Calculated properties

At the DFT-HSE06 level, a complex of In on the Zn site and Ag on the Zn site in wurtzite ZnO (charge +1, spin 1/2, about C1 symmetry, nucleus: Zn with 4 O at 1.95 to 1.99 Å, 3.05 Å from the atom with the most spin) (remark: the isotropic part lacks core polarization) shows an isotropic ⁶⁷Zn hyperfine coupling a of -6.32 MHz and an axial ⁶⁷Zn hyperfine coupling b (A∥ = a + 2b) of 0.83 MHz. At the DFT-HSE06 level, W on In's site in InGaZnO4 [P2/m] (Ga and Zn ordered in rows, charge +1, spin 1, on the In site with 6 O at a mean 2.19 Å, about C2h symmetry, nucleus: Zn with 4 O at 1.96 to 2.04 Å, 3.55 Å from the atom with the most spin, mean of 4 alike) (remark: sensitive to the k-mesh; the isotropic part lacks core polarization) shows an isotropic ⁶⁷Zn hyperfine coupling a of 2.86 MHz and an axial ⁶⁷Zn hyperfine coupling b (A∥ = a + 2b) of 0.17 MHz.